{"formula": "monoclinic HfO2", "sg": "P21/c", "case": "Fe on Hf's site, charge +1, spin 5/2, about C1 symmetry, nucleus: O with 3 Hf at 2.04 to 2.17 Å, 4.01 Å from the atom with the most spin", "xc": "r²SCAN on HSE06 geometries", "remark": "in a test radical the isotropic part was over 25% off the all-electron value", "¹⁷O isotropic hyperfine coupling constant [MHz]": -2.56, "¹⁷O dipolar hyperfine coupling T (A∥ = a_iso + 2T) [MHz]": -2.18}
{"formula": "quartz (SiO₂)", "sg": "P3₂21", "case": "As incorporated on the Si sublattice next to Ge incorporated on the Si sublattice (As_Si–Ge_Si), charge 0, spin 1/2, about C1 symmetry, nucleus: O with 1 Si at 1.63 Å and 1 As at 1.73 Å, 1.73 Å from the atom with the most spin", "xc": "DD-PBE0 on HSE06 geometries", "remark": "this charge is never the stable one", "¹⁷O isotropic hyperfine coupling constant [MHz]": -23.1, "¹⁷O dipolar hyperfine coupling T (A∥ = a_iso + 2T) [MHz]": -5.27, "electric quadrupole interaction constant eQV_zz/h of O-17 [MHz]": -8.00, "atomic spin population (Voronoi partitioning) [electrons]": 0.025}
{"formula": "alpha-Al₂O₃", "sg": "R-3c", "case": "N incorporated on the O sublattice (N_O), charge +2, spin 1/2, about C1 symmetry, nucleus: O with 1 N at 1.44 Å and 3 Al at 1.86 to 2.15 Å, 1.44 Å from the atom with the most spin", "xc": "DD-PBE0 on HSE06 geometries", "¹⁷O isotropic hyperfine coupling constant [MHz]": -7.30, "¹⁷O dipolar hyperfine coupling T (A∥ = a_iso + 2T) [MHz]": -13.7, "electric quadrupole interaction constant eQV_zz/h of O-17 [MHz]": -13.5, "atomic spin population (Voronoi partitioning) [electrons]": 0.057}
{"formula": "ordered Hf₀.₅Zr₀.₅O₂", "sg": "Pc", "case": "O self-interstitial next to the O self-interstitial (Oᵢ–Oᵢ), polar orthorhombic phase, Hf and Zr in alternate (001) planes, charge +1, spin 1/2, about C1 symmetry, nucleus: O with 1 O at 1.43 Å, 2 Hf at 2.08 to 2.15 Å and 1 Zr at 2.74 Å, part of the defect, 3.2 Å from the atom with the most spin", "xc": "r²SCAN on HSE06 geometries", "remark": "this charge is never the stable one; in a test radical the isotropic part was over 25% off the all-electron value", "¹⁷O isotropic hyperfine coupling constant [MHz]": -7.59, "¹⁷O dipolar hyperfine coupling T (A∥ = a_iso + 2T) [MHz]": -10.1}
{"formula": "monoclinic Ga₂O₃", "case": "Ge incorporated on the Ga sublattice next to a missing Ga atom (Ge_Ga–v_Ga), charge 0, spin 1, on the Ga site with 4 O at a mean 1.84 Å and the Ga site with 4 O at a mean 1.84 Å, about C2h symmetry, nucleus: O with 4 Ga at 1.88 to 2.10 Å, 2.74 Å from the atom with the most spin, mean of 4 alike", "xc": "DD-PBE0 on HSE06 geometries", "¹⁷O isotropic hyperfine coupling constant [MHz]": -2.24, "¹⁷O dipolar hyperfine coupling T (A∥ = a_iso + 2T) [MHz]": -2.28, "electric quadrupole interaction constant eQV_zz/h of O-17 [MHz]": -2.32, "atomic spin population (Voronoi partitioning) [electrons]": 0.023}
{"formula": "monoclinic ZrO2", "sg": "P21/c", "case": "Ge on Zr's site, charge -1, spin 1/2, about C1 symmetry, nucleus: O with 1 Ge at 1.87 Å and 2 Zr at 2.11 to 2.12 Å, 1.87 Å from the atom with the most spin", "xc": "HSE06", "remark": "this charge is never the stable one", "¹⁷O isotropic hyperfine coupling constant [MHz]": -21.7, "¹⁷O dipolar hyperfine coupling T (A∥ = a_iso + 2T) [MHz]": -10.0, "electric quadrupole interaction constant eQV_zz/h of O-17 [MHz]": -3.18, "asymmetry of the EFG tensor": 0.68, "atomic spin population (Voronoi partitioning) [electrons]": 0.058, "s-orbital spin population in the atom's PAW sphere [electrons]": 0.003}
{"formula": "InGaZnO4", "sg": "P2/m", "case": "Al on Zn's site next to a vacancy of Zn, Ga and Zn ordered in rows, charge 0, spin 1/2, about C1 symmetry, nucleus: O with 3 In at 2.10 Å, 3.1 Å from the atom with the most spin", "xc": "HSE06", "remark": "this charge is never the stable one", "¹⁷O isotropic hyperfine coupling constant [MHz]": -7.83, "¹⁷O dipolar hyperfine coupling T (A∥ = a_iso + 2T) [MHz]": -5.49, "electric quadrupole interaction constant eQV_zz/h of O-17 [MHz]": 3.34, "asymmetry of the EFG tensor": 0.19, "atomic spin population (Voronoi partitioning) [electrons]": 0.030, "s-orbital spin population in the atom's PAW sphere [electrons]": 0.001}